AlN, substitutional lithium on the aluminum site, charge +1, spin 3/2, about C3v symmetry, nucleus: N with 4 Al at 1.87 to 1.94 Å, 3.13 Å from the atom with the most spin | DFT-HSE06 | ¹⁴N isotropic hyperfine coupling constant 0.50 MHz | ¹⁴N anisotropic hyperfine constant b (A∥ = a + 2b) 0.26 MHz | e²Qq/h (¹⁴N) 0.29 MHz | η 0.00 | Voronoi spin population of the atom 0.025 electrons | atomic s spin population ρ_s (PAW sphere) 0.001 electrons
wurtzite GaN (P63mc), Cd on Ga's site next to Sn on Ga's site, charge +1, spin 1/2, about Cs symmetry, nucleus: N with 3 Ga at 1.90 to 1.92 Å and 1 Cd at 2.13 Å, 3.57 Å from the atom with the most spin, mean of 2 alike | r²SCAN on HSE06 geometries (remark: in a test radical the isotropic part was over 25% off the all-electron value) | ¹⁴N isotropic hyperfine coupling constant 3.24 MHz | ¹⁴N anisotropic hyperfine constant b (A∥ = a + 2b) 3.13 MHz